Computed values

monoclinic In5Ga2Sn4 (space group C2/m, no. 12), neutral vacant In site (Va_In) (9-fold site), cell size N_atoms = 33 by r2SCAN+D3(BJ)-ATM => average DOS within approximately ±0.4 eV of the Fermi level 0.443 states/eV per atom
cubic Zr6PdIn (space group Pm-3, no. 200), Pb replacing In (Pb_In), sublattice concentration 1/4 by r2SCAN+SOC => average DOS within approximately ±0.4 eV of the Fermi level 0.988 states/eV per atom
PdHF6 (space group C2/m), neutral Pd vacancy, 32-atom cell by r2SCAN-L => average DOS within approximately ±0.4 eV of the Fermi level 0.889 states/eV per atom
rhombohedral SnSi3CGe3 (space group R3m, no. 160), In replacing Sn (In_Sn), sublattice concentration 1/4 by r²SCAN => average DOS within approximately ±0.4 eV of the Fermi level 0.111 states/eV per atom
trigonal Mo3ReS4Se4 (space group P3m1, no. 156), I replacing Se (I_Se) (site 3 of 4), sublattice concentration 1/12 by r²SCAN => average DOS within approximately ±0.4 eV of the Fermi level 0.449 states/eV per atom
monoclinic Hf6C3N2O (space group C2/m, no. 12) by MS-B86bl => average DOS within approximately ±0.4 eV of the Fermi level 0.228 states/eV per atom
MgNi2IrO6 (space group R3) by GGA-PBEsol => average DOS within approximately ±0.4 eV of the Fermi level 0.561 states/eV per atom, near-E_F spin polarization 21.26 %, maximum spin magnetic moment on a single atom 0.673 μ_B
CoPt3Ni2Cu2Al8 (space group I4mm) by r²SCAN => average DOS within approximately ±0.4 eV of the Fermi level 0.273 states/eV per atom, near-E_F spin polarization 1.42 %, maximum spin magnetic moment on a single atom 1.338 μ_B, energy of mixing ΔE_mix (reference states: Co2NiCuAl4 and Pt2NiCuAl4, both in space group P4mm) -16.87 meV per atom
Pt3In (space group C2/m), neutral N interstitial, 32-atom cell by rMS-RPBEl => average DOS within approximately ±0.4 eV of the Fermi level 0.593 states/eV per atom
tetragonal La2Pt4AuSn3 (space group P-4m2, no. 115) by HISS => average DOS within approximately ±0.4 eV of the Fermi level 0.478 states/eV per atom
triclinic HfNb5C4 (space group P-1, no. 2) by HSE => average DOS within approximately ±0.4 eV of the Fermi level 0.312 states/eV per atom
AgGa2Se4 (space group P-42m), Cu substituting for Ag, 1 in 4 by GGA-PBEsol => average DOS within approximately ±0.4 eV of the Fermi level 0.421 states/eV per atom
tetragonal Mo4Cr (space group I4/m, no. 87) by r2SCAN+SOC => average DOS within approximately ±0.4 eV of the Fermi level 0.651 states/eV per atom
TiTaGe (space group P31m), neutral Ti vacancy, 27-atom cell by GGA-PBEsol => average DOS within approximately ±0.4 eV of the Fermi level 0.502 states/eV per atom
trigonal Ru6Pt (space group P-3m1, no. 164) by GGA-PBEsol => average DOS within approximately ±0.4 eV of the Fermi level 0.882 states/eV per atom, shear modulus (VRH average) 177.7 GPa, polycrystalline Young's modulus (Hill) 453.1 GPa, stiffness matrix element C11 598.3 GPa, stiffness matrix element C12 216.9 GPa, stiffness matrix element C13 188.6 GPa
trigonal Co5Ag3 (space group P3m1, no. 156), Zn replacing Co (Zn_Co) (site 5 of 5), doped with 5% zinc by DFT-LDA (remark: doubtful: the cells may differ in a second way, such as a distortion that only some of them made, so their differences needn't come from the stated change) => average DOS within approximately ±0.4 eV of the Fermi level 0.966 states/eV per atom, near-E_F spin polarization -61.77 %, total magnetic moment per cell 30.69 μ_B, maximum spin magnetic moment on a single atom 1.685 μ_B
FeCo8S8 (space group Fm-3m), neutral Co vacancy, 34-atom cell by r²SCAN => average DOS within approximately ±0.4 eV of the Fermi level 0.463 states/eV per atom
MnAl6 (space group Cmcm), Si substituting for Al (site 2 of 3), 4.17% Si by HSEsol => average DOS within approximately ±0.4 eV of the Fermi level 0.221 states/eV per atom
orthorhombic Sc4As3Se (space group Cmmm, no. 65), neutral vacant As site (Va_As) (site 2 of 2), cell size N_atoms = 32 by HSE => average DOS within approximately ±0.4 eV of the Fermi level 0.260 states/eV per atom
Chevrel phase CaMo6S8, I replacing S (I_S) (next to 1 Ca and 3 Mo), doped with 6.25% iodine by rev-vdW-DF2 => average DOS within approximately ±0.4 eV of the Fermi level 0.452 states/eV per atom
Hf6C5 (space group R-3m) by rMS-RPBEl => average DOS within approximately ±0.4 eV of the Fermi level 0.385 states/eV per atom
tetragonal W8Cr (space group I4/mmm, no. 139), neutral antisite Cr on the W sublattice (Cr_W) (14-fold site), cell size N_atoms = 27 by HSE => average DOS within approximately ±0.4 eV of the Fermi level 0.388 states/eV per atom
HfNb2P (space group Cmcm) by r2SCAN+SOC => average DOS within approximately ±0.4 eV of the Fermi level 0.458 states/eV per atom
trigonal ScPdSi (space group P31m, no. 157) by rev-vdW-DF2 => average DOS within approximately ±0.4 eV of the Fermi level 0.546 states/eV per atom